GeS (germanium monosulfide) (Amm2), neutral H interstitial (H_i), 24-atom cell, Ge-rich by PET-OMAD-S (machine-learned potential) (remark: doubtful: it includes the strain energy of another functional's geometry) → E_f 0.4 eV
HfZrGe2 (R-3m), neutral Zr vacancy, 28-atom cell, from the pure elements by rev-vdW-DF2 (remark: doubtful: it includes the strain energy of another functional's geometry) → E_f 4.0 eV
Mg2Ag3Cd3 (P-6m2), neutral Cd vacancy, 24-atom cell, from the pure elements by DFT (PBEsol) → E_f 0.7 eV
WMo2Ru5 (Fmm2), neutral B interstitial (B_i), 32-atom cell, from the pure elements by DFT (PBEsol) → E_f 0.1 eV
Ba2SrTi3O9 (Cmm2), neutral Ba vacancy, 30-atom cell, from the pure elements by MACE-MPA-0 (machine-learned potential) → E_f 8.1 eV
Ba5Sr4Ca4 (P-1), neutral Ba vacancy (site 1 of 3), 26-atom cell, from the pure elements by HSE06 hybrid DFT (remark: doubtful: it includes the strain energy of another functional's geometry) → E_f 0.9 eV
AuAg5In2 (Pbam), neutral In-on-Ag antisite defect (In_Ag) (site 2 of 3), 32-atom cell, from the pure elements by PET-MAD-S 1.6 (machine-learned potential) → E_f 0.1 eV
KAgCdS2 (P2/c), neutral missing K atom (V_K), 30-atom cell, from the pure elements by DFT (PBEsol) → E_f 3.4 eV
MnFe2Rh9 (P4/mmm), neutral missing Fe atom (V_Fe), 48-atom cell, from the pure elements by PET-OMat-S (machine-learned potential) (remark: not the ground state) → E_f 1.9 eV
Zr8NO3 (C2/m), neutral missing Zr atom (V_Zr) (site 2 of 3), 36-atom cell, from the pure elements by DFT (PBEsol) → E_f 2.9 eV
ThCdNAs (R-3m), neutral As vacancy, 32-atom cell, from the pure elements by SevenNet-l3i5 (machine-learned potential) → E_f 0.5 eV
Sc3Si5 (P1), neutral missing Si atom (V_Si) (8-fold site), 32-atom cell, Si-rich by HSE06 hybrid DFT (remark: doubtful: it includes the strain energy of another functional's geometry) → E_f 0.9 eV
LuHCl, neutral missing H atom (V_H) in a sheet, 24-atom cell, from the pure elements by PET-OMat-S (machine-learned potential) → E_f 1.0 eV
MnAu5Zn2 (Pbam), neutral missing Mn atom (V_Mn), 32-atom cell, from the pure elements by HSE06 hybrid DFT (remark: doubtful: it includes the strain energy of another functional's geometry) → E_f 1.0 eV
LaAuGa5 (P4/mmm), neutral missing Au atom (V_Au), 28-atom cell, from the pure elements by HSE06 hybrid DFT (remark: doubtful: it includes the strain energy of another functional's geometry) → E_f 1.4 eV
LaCuAlSi2 (I-4m2), neutral missing Al atom (V_Al), 25-atom cell, from the pure elements by r2SCAN+SOC (remark: doubtful: it includes the strain energy of another functional's geometry) → E_f 0.6 eV
CaAg5 (F-43m), neutral Ag vacancy (16-fold site), 24-atom cell, Ca-rich by MACE-MPA-0 (machine-learned potential) (remark: doubtful: a label or description may not fit the structure that was computed) → E_f 0.6 eV
ordered La4As2.5P0.5 (I-4), neutral missing La atom (V_La) (3-fold site), 28-atom cell, from the pure elements by vdW-DF3-opt1 (remark: doubtful: it includes the strain energy of another functional's geometry) → E_f 2.1 eV
MnWN2 (P63/mmc), neutral missing N atom (V_N), 32-atom cell, from the pure elements by HSE06 hybrid DFT (remark: doubtful: it includes the strain energy of another functional's geometry) → E_f 1.9 eV
HgZn3S3Se (R3m), neutral missing Se atom (V_Se), 32-atom cell, from the pure elements by OFR2 (remark: doubtful: it includes the strain energy of another functional's geometry) → E_f 2.2 eV
Y8ZnP3Te4 (R-3m), neutral missing Te atom (V_Te) (site 1 of 2), 32-atom cell, from the pure elements by PET-MAD-S 1.6 (machine-learned potential) → E_f 4.2 eV
Cd3SnTe4 (I-42m), neutral Cd-on-Sn antisite defect (Cd_Sn), 32-atom cell, from the pure elements by WC (remark: doubtful: it includes the strain energy of another functional's geometry) → E_f -0.8 eV
Mg2Ga5 (I4/mmm), neutral missing Ga atom (V_Ga) (8-fold site), 28-atom cell, Mg-rich by DFT (PBEsol) → E_f 1.0 eV
CaMg5P4 (P-3m1), neutral missing Mg atom (V_Mg) (site 1 of 3), 40-atom cell, from the pure elements by DFT (PBEsol) → E_f 3.4 eV
NbMo2Se6, neutral Nb-on-Mo antisite defect (Nb_Mo) (site 2 of 2) in a sheet, 27-atom cell, from the pure elements by r2SCAN meta-GGA → E_f -0.6 eV
hexagonal lithium antimonide (P63/mmc), neutral missing Li atom (V_Li) (9-fold site), under +2.4% of biaxial strain in the (0001) plane, 24-atom cell, Sb-rich by SCAN (remark: doubtful: it includes the strain energy of another functional's geometry) → E_f 0.9 eV
TiCo8 (I4/mmm), neutral Co vacancy (next to 11 Co and 1 Ti), 27-atom cell, Ti-rich by MACE-MPA-0 (machine-learned potential) → E_f 1.7 eV
Y3CuO (Cmcm), neutral missing Cu atom (V_Cu), 30-atom cell, from the pure elements by DFT-LDA (remark: doubtful: it includes the strain energy of another functional's geometry) → E_f 1.3 eV
BaAlGeF (P4/nmm), neutral F vacancy, 32-atom cell, from the pure elements by optB88-vdW (remark: doubtful: it includes the strain energy of another functional's geometry) → E_f 6.0 eV
BiNbO4 (bismuth niobate) (I41/a), neutral missing Nb atom (V_Nb), 24-atom cell, from the pure elements by TM (remark: doubtful: it includes the strain energy of another functional's geometry) → E_f 13.6 eV
ordered Zr3In0.5Al0.5 (Pm-3), neutral Al-on-In antisite defect (Al_In), 32-atom cell, from the pure elements by r2SCAN meta-GGA → E_f 0.1 eV
HfPt2O6 (P-31m), neutral missing O atom (V_O), 27-atom cell, from the pure elements by MACE-MPA-0+D3(BJ) (machine-learned potential) → E_f 2.9 eV